{"formula": "(111)-oriented Cu2O with a clean surface", "case": "reaction CuCl(py)2* + H* (on O) → Cu vacancy holding 1 H + CuCl(py)2(g) (py = pyridine) at a top Cu atom (originally bonded to 1 O), A = 1.24 nm² per surface cell", "xc": "RPBE//r2SCAN+rVV10", "remark": "not checked against measurements; another spin state is close in energy; crowded by its periodic images; its electronic state is in doubt", "energy change on desorption of the etch product [eV]": 0.63}
{"formula": "HfCp2NCl adsorbed on Hf/N-terminated HfN(100)", "xc": "rev-vdW-DF2", "remark": "this method missed its lab check", "formation energy relative to Hf(s), CH4(g), HCl(g), NH3(g) and H2(g) [eV]": 5.86}
{"formula": "(Na, Nb) co-substituted perovskite CaTiO3 (1 Na on Ca sites and 1 Nb on Ti sites per 8 formula units)", "case": "one special quasirandom structure, stress-free, space group P1", "xc": "r2SCAN+rVV10", "remark": "not checked against measurements", "effective number of neighbours coordinating sodium": 7.3, "Δr_max(Na) from the ideal site [Å]": 0.10, "mean bond distance around Ti [Å]": 1.950, "shortest bond distance involving titanium [Å]": 1.843, "effective number of neighbours coordinating titanium": 5.9, "Δr_max(Ti) from the ideal site [Å]": 0.11}
{"formula": "the aqueous cleavage of the Si-O bond of Si(OSiH3)(OH)2-OSiH3 (a cluster model of SiO2) by water", "case": "4 further explicit waters, in pure water, associative path", "xc": "ωB97M-V/C-PCM//B3LYP-D4", "remark": "this method missed its lab check", "G(reactant complex) − G(separated reactants) at 25 °C [kJ mol⁻¹]": 15.5, "Gibbs energy of activation Δ‡G for TS1 measured from the isolated reactants (formation of the Si-O bond, 25 °C) [kJ mol⁻¹]": 62.1, "relative free energy ΔG of the adduct IM1 at 25 °C (separated reactants taken as zero) [kJ mol⁻¹]": 57.5, "ΔG(TS2, 2 H transfers) vs. separated reactants at 25 °C [kJ mol⁻¹]": 89.2, "G_rel of intermediate 2 (adduct, 25 °C, reference: reactants at infinite separation) [kJ mol⁻¹]": 92.1, "Gibbs free energy of the third intermediate (adduct) relative to the separated reactants at 25 °C [kJ mol⁻¹]": 72.7}
{"formula": "bare Mo(110)", "case": "surface Mo atom (bonded to 10 Mo, and to O and C of the adsorbate; level with the adsorbate-free surface's top heavy atom; one of 4 alike) beside intact adsorbed dicobalt hexacarbonyl tert-butylacetylene, coverage 0.65 per nm²", "xc": "PBEsol ΔSCF on r2SCAN+rVV10 geometries", "remark": "its lab check passed, but had no case like this; partly dissociated, with a bond stretched by over 18%", "Mo 3d5/2 binding energy (referenced to the Fermi level, calibrated to one measured line) [eV]": 227.82, "Mo 3d5/2 CLS relative to the substrate component [eV]": -0.07}
{"formula": "strontium fluoride", "sg": "Fm-3m", "case": "cubic fluorite phase, [100] tensile loading, zero lateral and shear stresses", "xc": "r2SCAN meta-GGA", "remark": "past the first instability in r2SCAN", "lateral strain normal to both the tensile axis and [010] at 47.5% elongation [%]": -1.7, "lateral strain normal to both the tensile axis and [010] at 50% elongation [%]": -1.1, "lateral strain normal to both the tensile axis and [010] at 52.5% elongation [%]": -0.5, "lateral strain normal to both the tensile axis and [010] at 55% elongation [%]": 0.2, "lateral strain normal to both the tensile axis and [010] at 57.5% elongation [%]": 0.9, "lateral strain normal to both the tensile axis and [010] at 60% elongation [%]": 1.7}
{"formula": "gas-phase reaction of Ti(CH3CH(CH3)O)4 with HI to form Ti(CH3CH(CH3)O)3I and CH3CH(CH3)OH", "xc": "ωB97M-V//ωB97X-D3(BJ)", "κ_Eck at 100 °C for the highest-lying TS": 1, "κ_Eck at 200 °C for the highest-lying TS": 1, "κ_Eck at 300 °C for the highest-lying TS": 1, "κ_Eck at 400 °C for the highest-lying TS": 1}
{"formula": "amorphous In-Ga-Zn oxide (In:Ga:Zn = 3:1:1)", "case": "Zn atom (bonded to 3 O at 1.88 to 1.94 Å), defect-free, quenched sample 5", "xc": "LAK on r2SCAN geometries", "remark": "such values missed their lab check; a learned potential made the glass", "⁶⁷Zn C_Q [MHz]": 49.2}